Crystal & Symmetry & Case & Method & Result \\
\hline
W4GaGeC2 & P-6m2 & - & PET-OMat-S (machine-learned potential) & compression modulus 204 GPa \\
La3Ti3Al2C2 & Fmmm & - & PET-MAD-S 1.6 (machine-learned potential) & mean atomic volume 21.1 Å³ per atom \\
W2Ru3Ag3 & Amm2 & - & PBEsol & mean atomic volume 15.0 Å³ per atom \\
In2AlN3 & P-3m1 & +0.8% biaxial strain in the (0001) plane & HSE06 & theoretical energy gap 2.11 eV \\